Calculated properties

## La2AsTe (10-10) surface (R-3m, no. 166), slab thickness = 11.4 Å
GGA-PBEsol results
WF: 3.37 eV

## Bi2Pd4Ca (100) surface (P4_2/mnm, no. 136), slab thickness = 4.0 Å
r²SCAN results
⟨dNN⟩: 2.754 Å
extent of the slab's atomic coordinates along the surface normal: 3.585 Å
closest atom–atom distance: 2.615 Å

## double perovskite PtCoLa2O6 (010) surface, slab thickness = 8.7 Å
HSE results
remark: doubtful: it includes the strain energy of another functional's geometry
surface energy γ: 1.35 J m⁻²

## ScInGa2N4 (R-3m)
HSE12s results
calculated maximum bandgap in the neighbourhood of the Fermi energy: 2.751 eV
calculated ε(lowest unoccupied) − ε(highest occupied): 2.751 eV

## Ni5Pd (P-3m1, no. 164), Pt_Ni (site 3 of 3), doped with 5% platinum
GGA-PBEsol results
N(E) within ~0.4 eV of EF: 1.491 states/eV per atom
spin polarization near EF: -63.53 %
total magnetic moment per cell: 14.08 Bohr magnetons
max. atomic spin moment ms: 0.755 Bohr magnetons

## Ba8Pt2Pd3 (C2/m), neutral Pd vacancy (site 1 of 2), 26-atom cell, from the pure elements
HSE results
remark: doubtful: it includes the strain energy of another functional's geometry
E_form: 0.81 eV

## Sn4Pd2La3 (010) surface (C2/m, no. 12), slab thickness = 9.4 Å
r²SCAN results
WF: 3.61 eV

## AgBaSbSe3 (P2_1/m, no. 11), Mg_Sb, 1/4 substitution
r²SCAN+SOC results
remark: doubtful: it includes the strain energy of another functional's geometry
substitution energy E_sub: -2.09 eV

## Sc6Si2GeBr6 (C2/m, no. 12)
r²SCAN+D3(BJ) results
E_f: -1.60 eV per atom

## rock-salt PbSe (Fm-3m, no. 225)
r²SCAN results
optical transition energy (median): 2.895 eV

## NiCu3Ca2As4 (P-4m2, no. 115), Fe_Cu (4-fold site), 1/12 substitution
r²SCAN results
lattice parameter a: 4.178 Å
lattice parameter c: 9.911 Å
mean dopant–neighbour distance over the 4 closest atoms: 2.412 Å
change in cell volume per atom: 0.097 %

## TiCoSi (P-62m)
r²SCAN results
lattice parameter a: 5.975 Å
lattice parameter c: 3.702 Å
mass per unit volume: 5.869 g/cm3
⟨dNN⟩: 2.399 Å
average distance from Co to its 12 nearest neighbors: 2.614 Å

## CoBaSi2 (100) surface (Pmmn, no. 59), slab thickness = 5.8 Å
r²SCAN results
N(E) within ~0.2 eV of EF: 0.746 states/eV per atom

## NbSc2B6 (P6/mmm, no. 191)
HSE results
calculated energy gap: 0.00 eV

## Hf4NbC2N3 (Cm), (010) surface, 9.0 Å film
PET-MAD-S 1.6 (machine-learned potential) results
surface energy γ: 1.57 J m⁻²

## PdCo2Sc3 (P4/mmm, no. 123)
HSE results
N(E) within ~0.2 eV of EF: 0.332 states/eV per atom
spin polarization near EF: 45.71 %
max. atomic spin moment ms: 1.508 Bohr magnetons